First-principles data

We ran r2SCAN with HSE06 band edges on a Pt3Te4 contact to GaN (000-1) (remark: this method failed its lab check) and found that its electron barrier is 2.47 eV and its hole barrier is 0.68 eV.
When a Mo2B contact to N-terminated diamond (001) is calculated with r2SCAN with HSE06 band edges (remark: this method failed its lab check), the electron barrier is 2.89 eV and the hole barrier is 2.41 eV.
When Au(111) on In2O3(0001) (corundum structure) is calculated with r2SCAN+rVV10 with HSE06 band edges, the electron barrier is 0.59 eV.
We ran r2SCAN with HSE06 band edges on TaPt2 on 6H-SiC(000-1) (remark: this method failed its lab check) and found that its electron barrier is 1.44 eV and its hole barrier is 1.47 eV.
When a NbS contact to AlN (0001) is calculated with r2SCAN with HSE06 band edges (remark: this method failed its lab check), the electron barrier is 0.68 eV and the hole barrier is 4.93 eV.
We ran r2SCAN with HSE06 band edges on Cd on Si(111) and found that its electron barrier is 0.83 eV and its hole barrier is 0.29 eV. As measured, Cd on Si has a Schottky barrier for electrons of 0.78 eV (n-type Si, electrochemically deposited polycrystalline metal, I-V).
We ran r2SCAN+rVV10 with HSE06 band edges on cubic TiRu (110) on rhombohedral ZnPdF6 (01-12) (remark: this method failed a lab check: a barrier's change between two metals on one substrate) and found that its electron barrier is 0.77 eV and its hole barrier is 3.14 eV.
We ran HSE06 on TiSi(101)/Si(001) junction with Ni replacing Ti at the interface (1.69×10¹⁴ per cm²) (remark: another sort of site lies lower; a lone dopant may differ; an idealized interface; the same calculation in r2SCAN failed its lab check) and found that its electron barrier is 0.72 eV and its hole barrier is 0.44 eV.
When GaP with an a-B2Hf2O7 overlayer is calculated with r2SCAN with hybrid band edges (remark: a learned potential made the glass; this method failed its lab check), the electron barrier is 2.254 eV and the hole barrier is 2.831 eV.
When a Ru contact to Ge (001) is calculated with r2SCAN with HSE06 band edges, the electron barrier is 0.60 eV and the hole barrier is 0.05 eV. Measurements on Ru on Ge find a Schottky barrier for electrons of 0.38 eV (300 K, n-type).
We ran r2SCAN+rVV10 with HSE06 band edges on a film of Y (0001) on Ta2O5 (111) and found that its electron barrier is 0.39 eV.
When a Ni2Si contact to ZnTe (001) is calculated with r2SCAN with HSE06 band edges (remark: this method failed a lab check: a barrier's change between two contacts on one III–V crystal; this method failed a lab check: a barrier's change between two nitrides or other such compounds on Si or Ge), the electron barrier is 1.36 eV and the hole barrier is 0.60 eV.
When ErSi on Si(001), with segregated Pt is calculated with r2SCAN with HSE06 band edges (remark: this method failed its lab check; 4f levels left out), the electron barrier is 0.53 eV and the hole barrier is 0.59 eV.
When a film of Sb (0001) on Si2N2O (110) is calculated with r2SCAN+rVV10 with HSE06 band edges, the electron barrier is 4.10 eV.
When TiAl3 on GaAs(110) is calculated with r2SCAN with HSE06 band edges (remark: this method failed its lab check), the electron barrier is 0.47 eV and the hole barrier is 0.76 eV.
When In2AsP with an a-AlScO3 overlayer is calculated with r2SCAN with hybrid band edges (remark: a learned potential made the glass; this method failed its lab check), the electron barrier is 3.241 eV and the hole barrier is 2.546 eV.